{"formula": "CdB", "sg": "R-3m", "case": "on the lattice of MgB", "xc": "DFT-r2SCAN", "calculated energy band gap [eV]": 0.00}
{"formula": "NaAlPH", "sg": "P6_3mc, hexagonal", "xc": "r2SCAN+D3(BJ)", "average high-frequency dielectric constant": 5.257, "long-wavelength refractive index n∞ averaged over polarisation directions": 2.293, "birefringence (ne − no)": -0.360}